DFT results

lone Ru adatom on the Zn-alloyed Cu(100) surface, with Zn in 25% of top-layer sites | r²SCAN+rVV10 (remark: not checked against measurements; the added element's arrangement is assumed) | Ed (hopping, easiest direction): 0.879 eV | barrier for replacement of a surface-layer atom by the adatom (exchange process): 0.748 eV